Calculated properties

1. α-quartz SiO2 in P3221, B on Si's site next to a vacancy of O, charge 0, spin 1/2, about C1 symmetry, nucleus: O with 1 B at 1.36 Å and 1 Si at 1.62 Å, 3.55 Å from the atom with the most spin: HSE06 oxygen-17 hyperfine interaction tensor eigenvalue closest to zero -5.16 MHz, oxygen-17 hyperfine interaction tensor eigenvalue with the middle absolute value -5.18 MHz, largest-magnitude principal value of the ¹⁷O hyperfine tensor -9.74 MHz, core spin-polarisation contribution to A_iso(¹⁷O) 0.94 MHz
2. polar orthorhombic HfO2 in #29, Si at the Hf position, charge -1, spin 1/2, about C1 symmetry, nucleus: O with 1 Si at 1.70 Å and 2 Hf at 2.09 to 2.24 Å, 1.7 Å from the atom with the most spin: HSE06 (remark: the electron may be partly the host's own) oxygen-17 hyperfine interaction tensor eigenvalue closest to zero -28.2 MHz, oxygen-17 hyperfine interaction tensor eigenvalue with the middle absolute value -28.5 MHz, largest-magnitude principal value of the ¹⁷O hyperfine tensor -47.3 MHz, core spin-polarisation contribution to A_iso(¹⁷O) 4.26 MHz